First-principles data

With PET-MAD-S 1.6 (machine-learned potential), we obtain for Bi2 S1 Sc2 Sr2 [I4/mmm] a bulk modulus of 43 GPa.
Calculations on Al1 As1 Ca1 O1 [P6_3mc] with SevenNet-l3i5 (machine-learned potential) yield a bulk modulus of 55 GPa.
Calculations on Cd8 S4 Se1 Te3 [Cm] with PBEsol yield a bulk modulus of 50 GPa.
Calculations on N4 Nb2 Ta1 V1 [P3m1] with PBEsol yield a bulk modulus of 343 GPa.
Calculations on Cd3 Sn1 Te4 [Pm-3m] with PBEsol yield a bulk modulus of 55 GPa.
With PBEsol, we obtain for La3 Pd1 [Cmcm] a bulk modulus of 36 GPa.
Calculations on AgCu3 [R-3m] with EAM (force field) yield a bulk modulus of 144 GPa.
Calculations on Mo3 Nb2 Ta1 [Cmmm] with PBEsol yield a bulk modulus of 236 GPa.
Calculations on Co1 Cu1 Sn4 [P4/mmm] with PET-OMat-S (machine-learned potential) yield a bulk modulus of 63 GPa.
Calculations on Pt3Ni2Al [Cmmm] with PET-OMat-S (machine-learned potential) yield a bulk modulus of 204 GPa.
Calculations on Au1 In1 Sn1 [P4_2/mmc] with PBEsol yield a bulk modulus of 74 GPa.
Calculations on Sr2Y2O5 [C2/m] with r2SCAN yield a bulk modulus of 117 GPa.
Calculations on Cs1 F1 Sr1 Te1 [P4/nmm] with PBEsol yield a bulk modulus of 28 GPa.
With HSE06, we obtain for Al1 O1 Sc3 [Pmmm] a bulk modulus of 98 GPa.
With PBEsol, we obtain for Au1 In4 Sb1 [R-3m] a bulk modulus of 51 GPa.
Calculations on RhCo8 [I4/mmm] with r2SCAN yield a bulk modulus of 211 GPa.
With MACE-MPA-0 (machine-learned potential), we obtain for Cd1 Pd20 Zn3 [I4/mmm] a bulk modulus of 144 GPa.
Calculations on Ge1 Hf1 O8 Si2 [Cmm2] with SevenNet-0 (machine-learned potential) yield a bulk modulus of 240 GPa.
With PBEsol, we obtain for Cr1 Sb1 Se1 [P2_13] a bulk modulus of 86 GPa.
Calculations on Bi4 Ca4 Cs2 K1 Rb1 [I4mm] with PBEsol yield a bulk modulus of 17 GPa.
With Stillinger-Weber (force field), we obtain for HgZnS2 [Pmn21] a bulk modulus of 74 GPa.
With r2SCAN, we obtain for Mg2 Sc3 Zr1 [P4/mmm] a bulk modulus of 56 GPa.
Calculations on ZrH2S2 [C2/m] with PET-OMAD-S+D3(BJ) (machine-learned potential) yield a bulk modulus of 20 GPa.
Calculations on Cu1 Mn2 Pt1 [F222] with PBEsol (remark: not the ground state) yield a bulk modulus of 156 GPa.
Calculations on NiGeO3 [R-3] with PBEsol yield a bulk modulus of 210 GPa.
Calculations on SrPdAgAs2 [P4/nmm] with PBEsol yield a bulk modulus of 87 GPa.
With MACE-MPA-0+D3(BJ) (machine-learned potential), we obtain for As2 Ga5 P2 Sb1 [C2] a bulk modulus of 75 GPa.
Calculations on C1 Ca4 Fe4 N3 P4 [I4mm] with PET-OMat-S (machine-learned potential) yield a bulk modulus of 127 GPa.
Calculations on CaRuP [P4/nmm] with PET-OMAD-S (machine-learned potential) yield a bulk modulus of 84 GPa.
With PBEsol, we obtain for Cu3 Ni1 Ti12 [I4/mmm] a bulk modulus of 133 GPa.
Calculations on Cd5 Pb1 S6 [C2/m] with PBEsol yield a bulk modulus of 78 GPa.
With PBEsol, we obtain for MnFe3Co4Ni8 [Pmm2] a bulk modulus of 214 GPa.